Task: estimate the r²SCAN+rVV10 result for brookite TiO2(010) (Pbca, free-standing slab, 6 cation layers) (planes indexed using lattice constants 9.2, 5.4, 5.1 Å, after adsorption of 5 H2O on each face of the 47 Å² cell) (remark: not checked against measurements; these methods wrongly put other TiO2 phases below rutile).
Answer: energy relative to bulk rutile (P42/mnm) and isolated H2O at 0 K -164.0 meV per cation and bulk transformation energy from rutile (P42/mnm) to the polymorph from which the slab was cut -15.8 meV per cation